Calculated properties

HSEsol predicts that monoclinic Ba24Sb7(BO3)8Cl (space group Cm, monoclinic) has a computed VBM–CBM gap of 0.6 eV.

HSE06 hybrid DFT gives Na2GeS3 (space group P21/c) a computed VBM–CBM gap of 3.7 eV.

DD-RSH-CAM with spin-orbit coupling gives hexagonal MgMoN2 (space group P63/mmc, hexagonal) a computed VBM–CBM gap of 1.3 eV.

HSE06 hybrid DFT predicts that monoclinic Bi2MgS4 (space group C2/m, monoclinic) has a computed VBM–CBM gap of 2.1 eV.

r2SCAN meta-GGA gives tetragonal BaZnSi (space group I41md, tetragonal) a computed VBM–CBM gap of 0.0 eV.

r2SCAN+rVV10 predicts that In7AsP6 (space group Cmc21) has a computed VBM–CBM gap of 1.0 eV.

HSE06 hybrid DFT gives trigonal BaSe3S4 (space group P3, trigonal) a computed VBM–CBM gap of 2.0 eV.

HSE06 hybrid DFT gives triclinic Sr9Ta5TeO24 (space group P1, triclinic) a computed VBM–CBM gap of 3.9 eV.

HSE06 hybrid DFT predicts that rhombohedral ordered Ba0.5Sr0.5S (space group R-3m, rhombohedral) has a computed VBM–CBM gap of 3.2 eV.

r2SCAN+U predicts that monoclinic Ni5FeO6 (space group C2/m, monoclinic) has a computed VBM–CBM gap of 2.2 eV.

r2SCAN meta-GGA gives monoclinic Ga2TaSbO8 (space group P2/c, monoclinic) a computed VBM–CBM gap of 3.0 eV.

HSE06 hybrid DFT predicts that monoclinic Li2HgSiSe4 (space group P21, monoclinic) has a computed VBM–CBM gap of 2.8 eV.

HSE06 hybrid DFT predicts that monoclinic NdY2Ta3O12 (space group C2/c, monoclinic) (remark: 4f levels left out) has a computed VBM–CBM gap of 5.7 eV.

HSE06 hybrid DFT gives monoclinic GaP4N7 (space group C2/c, monoclinic) a computed VBM–CBM gap of 4.3 eV.

HSE06 hybrid DFT gives trigonal Mg2ZrN2 (space group P-3m1, trigonal) a computed VBM–CBM gap of 0.0 eV.

r2SCAN meta-GGA gives monoclinic Rh2Au3Zn3 (space group P21/m, monoclinic) (ISPIN = 1) a computed VBM–CBM gap of 0.0 eV.

HSE06 hybrid DFT gives orthorhombic KSr2Y2Ge2O8(AsO4) (space group Ibca, orthorhombic) a computed VBM–CBM gap of 4.7 eV.

rev-vdW-DF2 gives monoclinic BaThS4 (space group P21, monoclinic) a computed VBM–CBM gap of 1.0 eV.

DD-RSH-CAM with spin-orbit coupling predicts that rhombohedral BiAlO3 (space group R3c) has a computed VBM–CBM gap of 4.3 eV.

r2SCAN meta-GGA predicts that orthorhombic KGdSiO4 (space group Pnma, orthorhombic) has a computed VBM–CBM gap of 4.4 eV.

G0W0 with spin-orbit coupling predicts that monoclinic TaSb3O8 (space group Pc, monoclinic) has a computed VBM–CBM gap of 4.1 eV.

HSE06 hybrid DFT gives LiBiO2(OH)2 (space group P1) a computed VBM–CBM gap of 2.9 eV.

r2SCAN meta-GGA predicts that orthorhombic Ba3IrC (space group Pmmm, orthorhombic) has a computed VBM–CBM gap of 0.0 eV.

an optimally tuned hybrid with spin-orbit coupling gives triclinic Ba7Sr6Hg(O2)14 (space group P-1, triclinic) a computed VBM–CBM gap of 4.9 eV.

DD-RSH-CAM with spin-orbit coupling gives orthorhombic NaPtRhO4 (space group Pnma, orthorhombic) a computed VBM–CBM gap of 2.5 eV.

HSE06 hybrid DFT predicts that rhombohedral K2Sr3O4 (space group R-3m, rhombohedral) has a computed VBM–CBM gap of 2.9 eV.

r2SCANh predicts that ThGe (space group Fm-3m) has a computed VBM–CBM gap of 0.0 eV.

HSE06 hybrid DFT gives orthorhombic HfSnO4 (space group Amm2, orthorhombic) a computed VBM–CBM gap of 3.2 eV.

HSE06 hybrid DFT predicts that monoclinic (H3O)Cd(HCl)BrClF (space group C2/m, monoclinic) has a computed VBM–CBM gap of 4.1 eV.

an optimally tuned hybrid with spin-orbit coupling gives Sr10Sb2Te7 (space group I-4m2) a computed VBM–CBM gap of 1.3 eV.

DD-r2SCANH with spin-orbit coupling gives tetragonal AgCuAl2S4 (space group I-4, tetragonal) a computed VBM–CBM gap of 3.5 eV.

r2SCAN meta-GGA predicts that tetragonal ordered NaGa0.5Al0.5O2 (space group I-4, tetragonal) has a computed VBM–CBM gap of 4.2 eV.